Computed values

| Crystal | Symmetry | Functional | Elastic tensor component C33 [GPa] | Elastic tensor component C44 [GPa] | Voigt-Reuss-Hill Poisson ratio ν_VRH | Polycrystalline longitudinal sound velocity [km s⁻¹] | S-wave velocity of the polycrystalline material [km s⁻¹] | Θ_D (elastic) [K] |
|---|---|---|---|---|---|---|---|---|
| Al1 Ca1 Zn1 | P-62m | DFT-PBEsol | 92.33 | 54.87 | 0.217 | 5.407 | 3.251 | 390.3 |